Computed values

Formula & Symmetry & Case & Functional & Total magnetic moment per atom [μB/atom] & experiment \\
\hline
L10 CoNi & - & P4/mmm starting geometry & r2SCAN+SOC & 1.27 & Co0.5Ni0.5 (alloy, fcc, Fm-3m): saturation moment per atom 1.173 μB (298 K) \\
Fe14AlGa & #65 & - & r2SCAN meta-GGA & 2.25 & - \\